First-principles data

## Co_Zr in free-standing monolayer 1T-ZrSe2
rev-vdW-DF2 results
remark: depends on the cell's size; a carrier spreads over the cell; not checked against measurements
formation energy when neutral (from hcp Co and hcp Zr): 4.37 eV

## complex of one oxygen vacancy and one added fluorine atom near the boundary between an amorphous Al2O3 film and bixbyite-phase In2O3(001), a-Al2O3 side of interface 1, d = 1.2 Å
HSE06 results
remark: one site in one model; a lower structure may be missing; not checked against measurements
binding energy (positive if bound) relative to interstitial F 5.2 Å into the amorphous Al2O3 (Fermi level at the VBM of bixbyite In2O3): 1.95 eV

## AlN, O_{N}-S_{N} pair, lowest-energy configuration for each charge state
DD-r²SCAN results
remark: not checked against measurements
relaxation volume in charge state 0: 16.8 Å^3
biaxial strain coefficient of the formation energy, (001) plane, tensile strain positive, charge state q = 0: -314 meV/%
rate of change of the formation energy with uniaxial-stress tensile strain along [100], q = 0, lowest value over orientations: -169 meV/%
maximum ∂E_form/∂ε over orientations, uniaxial tension along [100] with lateral relaxation, charge state 0: -64 meV/%

## C (space group Fd-3m), carbon interstitial at the 30° Shockley partial, Burgers vector 1/6⟨112⟩, line along ⟨110⟩, glide plane (111), core structure: glide set, with its core atoms paired along the line, one defect per 10.1 Å of line
HSE06 on r²SCAN geometries results
remark: the same calculation in r2SCAN missed its lab check in Si
binding energy to the dislocation in charge state 0 (positive = attractive): 4.96 eV
binding energy to the dislocation in charge state +1 (positive = attractive): 4.39 eV
binding energy to the dislocation in charge state -1 (positive = attractive): 5.41 eV

## Hf at the (10-12)[1-210] symmetric tilt grain boundary in hcp Ru, substituting for Ru 1.9 Å from the boundary plane, one solute atom per 0.69 nm²
r²SCAN results
remark: this method missed its lab check
impurity segregation energy with respect to the substitutional position in bulk Ru (negative = attractive): -0.11 eV

## 4H-SiC, vanadium replacing silicon next to a vacancy on the silicon sublattice, hk configuration on Si sites, total magnetic moment 2 μ_B for q = -1 and 1 μ_B for q = -2
DD-r²SCAN results
remark: the spin is unsure; a lower electronic state was found; from an extrapolated curve; such barriers missed their lab check, and real ones can be far lower
classical electron trapping barrier from configuration-coordinate potential energy curves, defect charge -1 before capture: 0.17 eV

## interstitial O in amorphous In-Zn oxide (In:Zn = 2:1), at a site where it rests at charge 0 as a peroxide ion, with O bonded to In at 2.11 Å, In at 2.23 Å, and O bonded to Zn at 1.97 Å, In at 2.20 Å
HSE06 results
remark: a learned potential made the glass; not checked against measurements, and a related check on crystals missed; a single hole may be bound too weakly; one site in one model; includes a lasting rearrangement of the glass
correlation energy U: -0.55 eV

## SrO-terminated (001) surface of tetragonal SrTiO3, bare before adsorbing 14.9 HCl per nm², removal of one surface atom as SrCl2(g), surface unit cell of 1.21 nm²
RPBE//r²SCAN+rVV10 results
remark: not checked against measurements; a lower structure may exist; a rebuilt layer, which a real surface needn't reach; an upper bound
lowest-energy removal cost among the sites examined, any ligands taken off the surface: 2.13 eV

## shorted MIM structure with ZrN(001) plates and a (001)-oriented Pca2_1 Hf0.5Zr0.5O2 insulator, 8 cation planes thick, ordered alloy, rock-salt ZrN strained to fit the film, abrupt single-domain model, polarization counted from cubic fluorite, at the interface that the polarization points toward
r²SCAN+rVV10 results
remark: not checked against measurements
Hf(film)–Zr(electrode) contacts per unit interface area: 15.1 per nm²
shortest contact distance between film Hf and electrode Zr atoms: 3.22 Å
mean interfacial bond length between film Hf and electrode Zr: 3.51 Å

## gaseous RuH(iPr-amd)(CO)2, name: dicarbonyl(N,N'-diisopropylacetamidinato)hydridoruthenium
ωB97M-V//ωB97X-D3(BJ) results
N 2p contribution to the orbital from which the electron is removed in vertical ionisation: 76 %
Ru 4d contribution to the orbital from which the electron is removed in vertical ionisation: 10 %
C 2p contribution to the orbital from which the electron is removed in vertical ionisation: 8 %
rms radius of the orbital vacated by ionization without geometry relaxation: 1.9 Å

## monoclinic ZrO2 (space group P2_1/c), W_{Zr} center, charge +1, spin 1/2, about C1 symmetry, nucleus: Zr with 7 O at 2.05 to 2.27 Å, 3.44 Å from the atom with the most spin
PBEsol on HSE06 geometries results
remark: hardly checked against measurements for such a metal; the isotropic part lacks core polarization
axial hyperfine parameter b of ⁹¹Zr (defined by A∥ = a + 2b): -1.30 MHz

## Ge, Mn_{i} center, at the measured lattice, charge +1, spin 2, about C3v symmetry, nucleus: Ge with 4 Ge at 2.44 to 2.45 Å, 6.32 Å from the atom with the most spin, mean of 6 alike
PBEsol on HSE06 geometries results
remark: the isotropic part lacks core polarization
isotropic hyperfine coupling A_iso of the ⁷³Ge nucleus: 1.91 MHz
⁷³Ge anisotropic hf coupling A_aniso (A∥ = A_iso + 2A_aniso): -0.06 MHz

## nitrogen on the oxygen site near the interface of a-Al2O3 on a-InGa3Zn2O8, 6.3 Å deep in the a-InGa3Zn2O8 layer measured from interface 1, bonded to 1 Ga, 2 In and 1 Zn
HISS results
remark: one site in one model; includes a wider rearrangement of the stack; not converged with the cell's size; its depth differs with its charge; the same calculation in HSE06 missed its lab check
U_eff (q = +1): -0.01 eV

## rock-salt PbS, Ga_{Pb} center
DD-RSH-CAM + a hydrogenic model with r²SCAN's band mass results
remark: spin-orbit coupling matters here, and is left out; this method missed its lab check
(+1/0) level relative to the valence band maximum: 0.59 eV
(+1/0) level's depth below the conduction band minimum: 0.00 eV

## amorphous In-Zn oxide (In:Zn = 1:5), O atom (bonded to 4 Zn; 3.90 Å from the defect) at interstitial H (charge +1; as a hydroxyl; nearest metals Zn at 2.3 Å, Zn at 2.4 Å, Zn at 2.5 Å, Zn at 2.5 Å and Zn at 2.8 Å)
LAK on r²SCAN geometries results
remark: such values missed their lab check; a learned potential made the glass
¹⁷O quadrupolar coupling constant C_Q: -2.01 MHz

## RuAl (space group Pm-3m), F at a vacancy of Ru near Ru on Al's site
r²SCAN + defect scattering theory results
remark: not checked against measurements; it's magnetic in only some functionals
dilute-limit defect resistivity per at.%: 14.4 μΩ cm per at.%

## amorphous Ga-Zn-O with Ga:Zn = 1:1, O atom (bonded to 2 Ga and 2 Zn; 3.89 Å from the defect) at interstitial H (charge -1; as a hydroxyl; nearest metals Zn at 2.4 Å, Zn at 2.5 Å, Ga at 2.6 Å, Ga at 2.7 Å and Zn at 2.7 Å)
r²SCAN results
remark: not checked against measurements; a learned potential made the glass; metals trap two of the electrons; includes a lasting rearrangement of the glass; without the cell's charged background, about 0.2 eV higher per unit of positive charge; with the core hole its sign may differ
O 1s binding energy shift in the initial-state approximation, relative to the O mean in the pristine film: 0.24 eV
O 1s binding energy shift in the initial-state approximation, relative to the same atom without the defect: -0.24 eV

## single zinc adatom at an A-type step, with its square microfacet, on Rh(111)
PBEsol results
remark: the same calculation in r2SCAN+rVV10 missed its lab check on metal adatoms
E_ads(step foot) relative to the gas-phase atom (negative = exothermic): -2.916 eV

## amorphous In-Zn-O with In:Zn = 1:3, O atom (bonded to 4 Zn at 1.93 to 2.01 Å), quenched structure 5, no defects
HSE06 on r²SCAN geometries results
remark: such values missed their lab check; a learned potential made the glass
¹⁷O quadrupolar coupling constant C_Q: -1.23 MHz

## substitutional Ir at the Nb site 0.7 Å below the Si-terminated NbSi2(10-12) surface
r²SCAN+rVV10 on rescaled rev-vdW-DF2 geometries results
remark: the same calculation in rev-vdW-DF2 missed its lab check on pure metals
substitution energy E_sub (Ir on the Nb site, elemental solid reference states): -0.25 eV
segregation energy E_seg with respect to the same type of site at a depth of 4.1 Å (negative if this site is favoured): -1.33 eV

## amorphous phase of Ru54Al36N10, melt-quench model
PBEsol results
remark: a learned potential made the glass
DOS at EF: 0.70 states/(eV atom)

## hydroxylated hexagonal La2O3(0001), with 10.0 OH per nm², N atom (in C12H29N3Ta; bonded to C and Ta; accepting an H bond from O) of the adsorbed product of the step O-H* + Ta(NtBu)(NEt2)3 → O-Ta(NtBu)(NEt2)2* + HNEt2, coverage 0.83 per nm²
PBEsol ΔSCF on r²SCAN+rVV10 geometries results
remark: its lab check passed, but had no case like this; one of several forms of this termination; the surface is metastable, as it has a lower form; the product may have lower forms; a little less sure, as it converged slowly
N 1s binding energy (referenced to the vacuum level of the adsorbate-free surface, calibrated to one measured line): 399.91 eV

## amorphous In-Ga-O with In:Ga = 2:1, O atom (neighbours Ga at 1.86 Å (which has 4 O), Ga at 1.89 Å (6 O), In at 2.17 Å (6 O)), undefected host, quenched structure no. 8, broadening width 1 eV, energies corrected to reproduce the experimental peak in ZnO
LAK with a full core hole on r²SCAN geometries results
remark: such values missed their lab check; a learned potential made the glass
O K-edge onset energy (σ = 0.25 Mb): 532.56 eV
centroid energy of the O K-edge absorption spectrum between 528 and 548 eV: 538.65 eV
energy of the 1st of 2 peaks in the oxygen K-edge X-ray absorption spectrum: 534.9 eV
E_peak (O K-edge XAS, 2nd of 2 peaks): 539.2 eV

## MoP (space group P-6m2), vacancy-mediated silicon diffusion, at a P lattice site with a paired P vacancy, rich limits bounded by the pure elements or by spontaneously forming vacancies, no competing compounds included
PBEsol on r²SCAN geometries results
remark: the same calculation in r2SCAN missed its lab check; diffusion in real samples may be far faster
diffusion activation energy at the equilibrium vacancy concentration under Mo-rich conditions: 3.62 eV
diffusion activation energy at the equilibrium vacancy concentration under P-rich conditions: 5.15 eV

## the reaction cyclo[CH2CH2CH2CH2CH2CH]* → cyclo[CH2CH2CH2CH2CHCH]* + H* on Mo/Si-terminated tetragonal MoSi2(110)
rev-vdW-DF2 results
remark: this method missed its lab check; the barrier may be too low, as DFT didn't follow the whole path
transition-state energy relative to the adsorbed reactant: 0.70 eV

## zircon (ZrSiO4), V_{O} center, charge +1, spin 1/2, about Cs symmetry, nucleus: Zr with 8 O at 2.11 to 2.29 Å, 3.66 Å from the atom with the most spin
PBEsol on HSE06 geometries results
remark: this charge is never the stable one; the isotropic part is numerically unsure by about 3 MHz; the isotropic part lacks core polarization
isotropic hyperfine parameter a for zirconium-91: -16.2 MHz

## bare β-Mo2N(001), ordered monolayer of the thiol C4H10S (R-SH → RS* + ½ H2, R = butyl), 3.69 molecules per nm², 2 per cell
BEEF-vdW on rev-vdW-DF2 geometries results
remark: this kind of calculation missed its lab check; r2SCAN+rVV10's magnetism here may be an artefact; such changes were mostly too negative
work function change upon coating: -1.21 eV

## amorphous Ta2O5 surface at a coverage of 4.7 OH per nm², C atom (in C3H8AlO2; bonded to H, O and 2 C) of the adsorbed product of the step O-AlMe(OiPr)* + H2O → O-Al(OH)(OiPr)* + CH4 (earlier: AlMe2(OiPr) monomer binds at O-H and loses Me as CH4), coverage 0.79 × 10¹⁴ cm⁻²
PBEsol ΔSCF on r²SCAN+rVV10 geometries results
remark: its lab check passed, but had no case like this; one small patch, and a learned potential made the glass; the surface is metastable, as it has a lower form; the product may have lower forms
C 1s binding energy (referenced to the vacuum level of the adsorbate-free surface, calibrated to one measured line): 290.79 eV

## aqueous reaction SiF3-NHSiH3 + F⁻ (Si–N cleavage, SiN_x cluster model), 2 additional explicit H₂O, etchant at 1 mol L⁻¹, alternative pathway (associative) rather than the lowest found
LC-ωPBE-D3(BJ)/SMD//B3LYP-D4 results
remark: this method missed its lab check; ωB97M-V's Si-N barriers are far below those from measured etch rates
ΔG‡(25 °C, largest rise from reactants or any earlier minimum): 33.5 kJ mol⁻¹

## reaction Co(iPr-dad)2(g) + Si2H6(g) → CoSi2(s) + 4 CH3CCH(g) + 4 HCN(g) + 9 H2(g), iPr-dad: 1,4-diisopropyl-1,4-diazabutadiene
rev-vdW-DF2 results
remark: this method missed its lab check, putting depositions too far uphill
electronic reaction energy ΔEr: 14.25 eV
ΔG at 200 °C with each gas at 1 bar: 1.74 eV
ΔG at 300 °C with each gas at 1 bar: -0.43 eV
ΔG at 400 °C with each gas at 1 bar: -2.61 eV

## MgO, Li_{Mg}-V_{Mg} pair, charge -1, spin 1, about C2v symmetry, nucleus: O with 5 Mg at 1.99 to 2.06 Å, 3.04 Å from the atom with the most spin, mean of 2 alike
DD-PBE0 on HSE06 geometries results
¹⁷O hyperfine coupling (Axx + Ayy + Azz)/3: -0.97 MHz
anisotropic part b of the ¹⁷O hyperfine interaction (A∥ = a_iso + 2b): -1.39 MHz
quadrupolar coupling constant χ of oxygen-17: 1.23 MHz
N↑ − N↓ in the atom's Voronoi cell: 0.013 electrons

## AlH(CH3)2 adsorbed on Al-terminated θ-CuAl2(001) precovered with 1.1 iPr-amd per nm², 1.83 nm² cell, iPr-amd: N,N'-diisopropylacetamidinate
rev-vdW-DF2 results
total net Bader charge summed over the adsorbate atoms: -0.45 e
work function change upon adsorption, ΔΦ: 0.14 eV
highest-frequency harmonic mode of the adsorbate: 3030 cm-1